Calculated properties

a-Si0.69P0.16B0.15O2 by r2SCAN (remark: a learned potential made the glass) => static dielectric constant 3.91
a-Sn0.38In0.37Ge0.19Al0.06O1.78 by r2SCAN (remark: a learned potential made the glass) => static dielectric constant 13.6
a-Ge0.27Sb0.26Se0.28S0.19 by r2SCAN (remark: a learned potential made the glass) => static dielectric constant 24.6
amorphous silicon aluminum boron oxynitride (Al/(Si+Al+B) = 0.19, B/(Si+Al+B) = 0.06, N/(N+O) = 0.4) by r2SCAN+rVV10 (remark: a learned potential made the glass) => density 2.728 g/cm³, Young's modulus 137 GPa, mean coordination of the cations 3.97, mean bond length 1.699 Å, formation energy -2.12 eV/atom
a-Hf0.93Si0.07O2 by r2SCAN (remark: a learned potential made the glass) => static dielectric constant 17.1
amorphous Ge28As18Se54 by r2SCAN+D3 (remark: a learned potential made the glass) => formation energy -0.118 eV/atom
a-Sn0.65In0.22Al0.13O1.82 by r2SCAN with HSE06's shift (remark: a learned potential made the glass) => refractive index at 633 nm 2.036
amorphous Ge35Sb15Se50 by r2SCAN with HSE06's shift (remark: a learned potential made the glass) => refractive index at 1550 nm 3.836
amorphous Zn74Al26 oxide by r2SCAN with HSE06's shift (remark: a learned potential made the glass) => refractive index at 633 nm 1.895
a-Ge0.42As0.24Se0.34 by r2SCAN+rVV10 (remark: a learned potential made the glass) => density 4.879 g/cm³, Young's modulus 36.4 GPa, mean coordination 3.07, mean bond length 2.466 Å, formation energy -0.0418 eV/atom
a-Ge0.33As0.27Te0.328Se0.072 by HSE06 (remark: a learned potential made the glass) => calculated gap without tail states 1.42 eV
a-Zr0.52Sr0.33Si0.15O1.67 by r2SCAN (remark: a learned potential made the glass) => static dielectric constant 16.0